PET-OMAD-S (machine-learned potential) gives ZrTaGe2 (Pmmm) a lowest ω_opt(Γ) (< 0 if imaginary) of -36.15 cm-1.